- FePb2N2 [I4/mmm]: DFT-PBEsol ρ 9.871 g/cm3, mean nearest-neighbour distance 2.022 angstrom, lattice parameter a 3.794 angstrom, c-axis lattice parameter 11.65 angstrom, average nearest-neighbor distance at the 2-coordinate Fe site 1.809 angstrom
- Cd2SeTe [R-3m]: DFT (LDA) ρ 7.575 g/cm3, mean nearest-neighbour distance 2.838 angstrom, lattice parameter a 4.032 angstrom, c-axis lattice parameter 20.15 angstrom, average nearest-neighbor distance at the 6-coordinate Cd site 2.872 angstrom